First-principles data

Within RPBE//rev-vdW-DF2, the reaction HCOOH* → HCO* + OH* on Mo(321) precovered with 7.2 Cl per nm² (1.11 nm² cell) (remark: not checked against measurements; the layer rearranges into a higher form than its reference, and a lower one may exist) is found to have an energy of reaction with all species adsorbed separately of -1.61 eV.
The reaction O-TiCl3* + O → O-TiOCl2* + Cl (ligand's substitution by a radical; following O-H* + TiCl4 → O-TiCl3* + HCl; the grafted Ti is bonded to one O and one OH of the surface) on hydroxylated anatase TiO<sub>2</sub>(001) with 4.7 terminal OH/nm² (1.28 nm² cell) was studied in r²SCAN+rVV10 (remark: not checked against measurements), where its overall reaction energy, from separated reactants to separated products equals -0.21 eV.
the reaction cyclo[CCCH2CH2CHCHCH2CH2]* → cyclo[CCCH2CH2CCHCH2CH2]* + H* on Ir(100) was studied in r²SCAN+rVV10//rev-vdW-DF2 (remark: not checked against measurements), where its energy of reaction with all species adsorbed separately equals -0.63 eV.
The reaction Ge-O + CH3OH → Ge-OCH3 + H-O of one molecule with one Ge-O bond in amorphous GeO2 (at one 1.74 Å bond picked as typical, with the attacked Ge bonded to 4 O, and the leaving O to 2 Ge at an angle of 126° to the bond) was studied in rev-vdW-DF2 on r²SCAN+rVV10 geometries (remark: the same calculation in r2SCAN+rVV10 missed its lab check on reaction energies; a learned potential made the glass), where its reaction energy relative to the gas-phase molecule and the pristine glass (negative = exothermic) equals 0.55 eV.
The reaction Te (adatom) + P (top layer) → Te (top layer) + P (adatom) (an adatom's exchange into the top layer) on GaP(110) surface without adsorbates (1.25 nm² cell) was studied in HSE06-D3(BJ)//r²SCAN+rVV10 (remark: not checked against measurements), where its Δ<sub>r</sub>E equals 0.56 eV.
Within RPBE//rev-vdW-DF2, dissociation of adsorbed Si<sub>2</sub>H<sub>6</sub> into 2 adsorbed SiH<sub>3</sub> on Ru(0001) at a F precoverage of 11.8 nm⁻² (1.02 nm² cell) (remark: not checked against measurements; it may split as it lands; an adsorbed state may be short-lived) is found to have an energy of reaction with all species adsorbed separately of -0.29 eV.
Within RPBE//r²SCAN+rVV10, the reaction O-H* + TiCl4 → O-TiCl3* + HCl (first ligand exchange) on hydroxylated m-ZrO<sub>2</sub>(-111) with 2.3 terminal OH, 2.3 bridging OH and 2.3 H<sub>2</sub>O per nm² (1.33 nm² cell) (remark: not checked against measurements; other bonds change too) is found to have an energy of the separated products relative to the separated reactants of 0.21 eV, an energy of the adsorbed products relative to the separated reactants, prior to desorption of 0.25 eV and an energy of desorption of the volatile reaction product of -0.04 eV.
Within r²SCAN on r²SCAN+rVV10 geometries, the reaction Si-C + HBr → Si-Br + H-C of one molecule with one Si-C bond in a-SiOCN (11 at.% H, Si<sub>40</sub>O<sub>40</sub>N<sub>18</sub>C<sub>10</sub>H<sub>14</sub> supercell) (mean over 3 typical bonds) (remark: the same calculation in r2SCAN+rVV10 missed its lab check on reaction energies; the glass is a bond-switching model; many such bonds gave no path) is found to have a reaction energy relative to the gas-phase molecule and the pristine glass (negative = exothermic) of 0.91 eV.
the reaction PtF6* + Si(CH3)3* → PtF5* + SiF(CH3)3* on Pt(111) was studied in RPBE//rev-vdW-DF2 (remark: this method puts whole depositions too far uphill), where its energy of reaction with all species adsorbed separately equals -1.38 eV.
Within HSE06-D3(BJ)//r²SCAN+rVV10, the reaction O-H* + O-SiH2Cl* → (O)2SiH2* + HCl (later ligand exchange; following O-H* + SiH2Cl2 → O-SiH2Cl* + HCl; the grafted Si is bonded to one O of the surface) on α-Al<sub>2</sub>O<sub>3</sub>(0001), hydroxylated, 15.3 bridging OH groups/nm² (1.37 nm² cell) (remark: not checked against measurements) is found to have a reaction energy to separated products at the most favorable site found of 0.76 eV.
Within r²SCAN+rVV10//rev-vdW-DF2, the elementary step Al(C<sub>2</sub>H<sub>5</sub>)<sub>2</sub>Cl* → Al(C<sub>2</sub>H<sub>5</sub>)Cl* + C<sub>2</sub>H<sub>5</sub>* on the Al-terminated D0₂₃-ZrAl<sub>3</sub>(110) slab (remark: this method puts whole depositions too far uphill) is found to have an energy of reaction with all species adsorbed separately of 0.00 eV.
Within rev-vdW-DF2 on r²SCAN+rVV10 geometries, the reaction Si-H + CH3OH → Si-OCH3 + H2 of one molecule with one Si-H bond in silicon (amorphous, hydrogenated, 10 at.% H, cell formula H<sub>12</sub>Si<sub>108</sub>) (at one 1.5 Å bond picked for a low transition state, with the attacked Si bonded to H at 1.50, Si at 2.32, Si at 2.36 and Si at 2.37 Å, and the leaving H to 1 Si) (remark: the same calculation in r2SCAN+rVV10 missed its lab check on reaction energies; a learned potential made the glass; some cells of the glass have a lower form) is found to have an energy change on reaction (starting from the free gas and the empty glass, by-product lost to the gas phase, negative if energetically favoured) of -0.71 eV.
Within optB88-vdW//rev-vdW-DF2, the elementary step RuH(PF<sub>3</sub>)<sub>3</sub>* → Ru(PF<sub>3</sub>)<sub>3</sub>* + H* at the Al/Ru-terminated (110) surface of RuAl (remark: this method puts whole depositions too far uphill) is found to have an energy of reaction with all species adsorbed separately of -0.20 eV.
Within RPBE//rev-vdW-DF2, the HfSi(210) surface reaction CH<sub>2</sub>* → CH* + H* (Si-terminated slab, cell edges b < c < a) (remark: not checked against measurements) is found to have an energy of reaction with all species adsorbed separately of 0.31 eV.
the reaction CH2CHCHC* → CHCHCHC* + H* on Ni/Si-terminated NiSi(010) (axes b < a < c) was studied in r²SCAN+rVV10//rev-vdW-DF2 (remark: not checked against measurements; the surface itself rearranges), where its energy of reaction with all species adsorbed separately equals -0.16 eV.
Within RPBE//r²SCAN+rVV10, the ligand transfer F* + Ga(NMe2)3 → NMe2* + GaF(NMe2)2, which hands NMe2 to a top In atom (originally bonded to 3 O and 3 F) on In<sub>2</sub>O<sub>3</sub>(111) (bixbyite, Ia-3, fluorinated surface, 3.4 F/nm²) (1.78 nm² cell) (remark: not checked against measurements; its electronic state is in doubt; the product has a lower form) is found to have a net reaction energy including product desorption, relative to the separated reactants of 1.39 eV and an energy to desorb the gaseous product of 0.18 eV.